Calculated properties

formula	space group	case	functional	calculated band gap [eV]
monoclinic SrCuSi2	P2_1/m, monoclinic	-	BLYP	0.0
LiScPdGe	F-43m	-	TPSS	0.6
Sc2O	I41/amd	(101) surface, 11.9 Å film	HSE12s	0.0
Ag8Ge	-	(100) slab, about 9 Å thick, with Zn for the outermost Ag	PBEsol	0.0
Mg3Ga2Al	-	(010) film, about 7 Å thick ({001} on the underlying tetragonal axes)	HSE06	0.0
monoclinic CoSeCl	C2/m, monoclinic	-	HSE06	2.2
monoclinic BaHBrCl	Pm, monoclinic	-	HSE06	6.2
LiLaSn2	Cmcm	(001) surface, 11.3 Å film	PBEsol	0.0
cubic YAuCuIn	F-43m, cubic	-	HSE06	0.0
tetragonal Nb2Mo	I4/mmm, tetragonal	(001) surface plane, 9.7 Å film	LDA	0.0
orthorhombic RbK2I3	Immm, orthorhombic	(100) surface plane, 10.0 Å film	HSE06	4.4
Ta4Nb5Rh	P4/mmm	-	HSE06	0.0